DFT results

## As$_{2}$EuMn$_{2}$ in P$\bar{3}$m1
r2SCAN results
calculated VBM–CBM gap: 0.00 eV

## ordered AgGa$_{0.25}$Al$_{0.75}$ in C2/m
r2SCAN results
silver 4d density of states at the Fermi energy per eV per silver atom: 0.063
gallium 4s density of states at the Fermi energy per eV per gallium atom: 0.13
gallium 4p density of states at the Fermi energy per eV per gallium atom: 0.32
aluminum 3p density of states at the Fermi energy per eV per aluminum atom: 0.29

## paralstonite Ba$_{0.5}$Ca$_{0.5}$CO$_{3}$
r2SCAN shifted to the HSE06 gap results
absorption threshold for vertical transitions at α = 1 μm⁻¹: 7.06 eV
calculated E$_{onset}$ − E$_{g}$: 0.96 eV
absorption threshold for vertical transitions at α = 10 μm⁻¹: 8.26 eV
optical absorption coefficient for vertical transitions at a wavelength of 589 nm: 0.00 per μm
theoretical maximum power conversion efficiency of a 0.5 μm thick solar cell from direct absorption: 0.0 %

## O$_{13}$Sc$_{2}$Te$_{5}$ in P$\bar{1}$
r2SCAN+rVV10 results
elastic stiffness constant C$_{45}$: 0.5 GPa
elastic stiffness constant C$_{46}$: 1.3 GPa
elastic stiffness constant C$_{56}$: -6.5 GPa

## CoLa$_{4}$Pd in C2/c
r2SCAN results
lanthanum 5d occupation number per atom: 2.2
E$_{F}$-referenced center of mass of the occupied La 5d partial DOS: -1.51 eV
lanthanum 4f occupation number per atom: 0.2
E$_{F}$-referenced center of mass of the occupied La 4f partial DOS: -1.55 eV
cobalt 3d occupation number per atom: 7.9
E$_{F}$-referenced center of mass of the occupied Co 3d partial DOS: -1.87 eV

## layered antiperovskite I$_{2}$Na$_{4}$O
r2SCAN results
average QTAIM charge of Na: 0.85 e
average QTAIM charge of O: -1.62 e
average QTAIM charge of I: -0.89 e

## Al$_{2}$Co$_{2}$Fe$_{2}$IrNi in P$\bar{4}$m2
r2SCAN results
total magnetic moment per atom: 1.31 μB/atom

## F$_{3}$O$_{2}$Pd$_{2}$ in C2/c
r2SCAN results
total magnetic moment per atom: 0.00 μB/atom